First-principles data

| compound | symmetry | system | functional | theoretical band-gap energy [eV] | measured |
|---|---|---|---|---|---|
| B2AsN | P-4m2 | biaxially strained by +1% in the (001) plane | HISS | 1.24 | - |
| MgSiO3 | C2/m | +2.4% biaxial strain parallel to (001), zero out-of-plane strain | LAK | 5.33 | unstrained MgSiO3 (enstatite, Pbca): band gap = 8.8 eV (300 K, normal-incidence specular reflectance) |